At the DFT-PBEsol level, tetragonal MgInGaTe4 (space group I-4) shows an elastic-constant Debye temperature T_D of 176.4 K.
According to hybrid DFT (HSE06), Y2NiZn (space group P4/mmm) has a bulk modulus K of 70 GPa.